First-principles data

crystal, symmetry, case, theory, remark, result
CuCl2 (001), -, "top Cu atom (originally bonded to 4 Cl) carrying 1 OiPr (the surface has 1 Cl fewer), surface area of 1.67 nm² per cell", r²SCAN+rVV10, a lower magnetic state may exist, Cu Bader charge 1.06 e; total net charge on the ligands (Bader) -0.49 e; distance the Cu atom is displaced outwards 0.24 Å; bond length from the Cu atom to its nearest bonded surface atom 2.28 Å; number of bonds still linking the Cu atom to the surface 3
ZrSiO4, #141, substitutional Cu impurity at the Zr site, r²SCAN, this charge state isn't settled, copper Bader net charge at a total defect charge of 0 1.55 e